Calculated properties

transition-state theory on rev-vdW-DF2//r2SCAN+rVV10 gives the reaction Si(SiH3)4(g) → Si(SiH3)3* + SiH3* (dissociative adsorption; Si(SiH3)3 goes to the Ge adatom and SiH3 to the Ge rest atom) at an adatom and the nearest rest atom (bare Ge and bare Ge) on clean germanium (111) surface with a 2×2 array of adatoms (1.66 nm² cell) (remark: r2SCAN+rVV10 missed its lab check on barriers) a log₁₀ of the first-order rate constant for reaction from the adsorbed state, in s⁻¹, at 300 °C of 5.9, a log₁₀ of the first-order rate constant for reaction from the adsorbed state, in s⁻¹, at 400 °C of 6.8 and a log₁₀ of the first-order rate constant for reaction from the adsorbed state, in s⁻¹, at 500 °C of 7.4.
transition-state theory on HSE06-D3(BJ)//r2SCAN+rVV10 with a ωB97M-V cluster correction gives the reaction O-Ta(NMe2)4* + H2O2 → O-Ta(NMe2)3(OOH)* + HNMe2 (co-reactant's ligand exchange; following O-H* + Ta(NMe2)5 → O-Ta(NMe2)4* + HNMe2; the grafted Ta is bonded to one O of the surface) on α-cristobalite SiO2(101) with 4.9 single silanols per nm² (1.63 nm² cell) (remark: r2SCAN+rVV10 missed its lab check on barriers; a lower path may exist) a log10 of the first-order rate constant in s⁻¹ for barrier crossing from the adsorbed state at 300 °C of 9.6 and a log10 of the first-order rate constant in s⁻¹ for barrier crossing from the adsorbed state at 400 °C of 10.0.
transition-state theory on HSE06-D3(BJ)//r2SCAN+rVV10 with a ωB97M-V cluster correction gives the reaction N-H* + N-Ta(NMe2)4* → (N)2Ta(NMe2)3* + HNMe2 (later ligand exchange; following N-H* + Ta(NMe2)5 → N-Ta(NMe2)4* + HNMe2; the grafted Ta is bonded to one NH of the surface) on β-phase Si₃N₄(0001) at coverages of 6.0 NH₂ nm⁻² and 6.0 NH nm⁻² (1.50 nm² cell) (remark: r2SCAN+rVV10 missed its lab check on barriers; may be largely strain) a common logarithm of the barrier-crossing rate coefficient in s⁻¹ at 100 °C of -7.9, a common logarithm of the barrier-crossing rate coefficient in s⁻¹ at 200 °C of -3.5, a common logarithm of the barrier-crossing rate coefficient in s⁻¹ at 300 °C of -0.7 and a common logarithm of the barrier-crossing rate coefficient in s⁻¹ at 400 °C of 1.3.
transition-state theory on ωB97M-V//r2SCAN+rVV10 with a CCSD(T) cluster correction gives the etch step (*Si)2(*SiH)Si(OH) + HF(g) + HF(g) → (*Si)2SiF(OH) + *SiH2 + HF(g) (HF breaking the Si-Si dimer bond, with a second HF as the proton's relay) on one-OH-one-H-per-dimer Si(100)-(2×1) with all OH on the same side of the row (1.18 nm² cell) (remark: r2SCAN+rVV10 missed its lab check on barriers; a higher saddle may lie on the way; the surface is metastable, as it has a lower form) a log10 of the first-order rate constant in s⁻¹ for reaction of the adsorbed reactant at 25 °C of -22.2, a log10 of the first-order rate constant in s⁻¹ for reaction of the adsorbed reactant at 250 °C of -6.8 and a log10 of the first-order rate constant in s⁻¹ for reaction of the adsorbed reactant at 600 °C of 1.5.